Q: What does r2SCAN+rVV10 give for the reaction O-AlEt2* + OH → O-AlEt(CH2CH2)* + H2O (hydrogen abstraction by a radical; following O-H* + AlEt3 → O-AlEt2* + C2H6; the grafted Al is bonded to one O and one OH of the surface) on α-cristobalite SiO2(101) with 4.9 single silanols per nm² (1.63 nm² cell)?
A: The energy of the slab's highest occupied state with respect to vacuum prior to reaction is -5.91 eV, the slab LUMO energy relative to vacuum before the reaction step is -1.64 eV, the ε_HOMO of the product slab relative to the vacuum level after removal of any volatile product is -4.16 eV and the lowest unoccupied energy level of the product slab with respect to vacuum, without any gaseous by-product is -1.73 eV.